First-principles data

reduced-density amorphous InGaZnO4 (ρ = 5.53 g cm⁻³), H atom (neighbours Ga at 1.61 Å (which has 3 O), In at 1.96 Å (4 O); nearest O at 2.59 and 2.63 Å) at an O vacancy holding one H (charge 0; as H on metal; the missing O was bonded to 1 In and 2 Ga; nearest metals Ga at 1.6 Å, In at 2.1 Å, Ga at 2.4 Å, In at 3.5 Å and Zn at 3.5 Å)
functional: HSE06 on r²SCAN geometries
remark: a learned potential made the glass; this form is never the stable one in HSE06
s contribution to the local spin moment in the PAW sphere: 0.001 electrons